compound; symmetry; method; spectral position of the reflectivity minimum [nm]; reflectivity at the bottom of the spectral dip [%]
SrMg₂Ga₂; No. 139; r2SCAN meta-GGA; 410; 39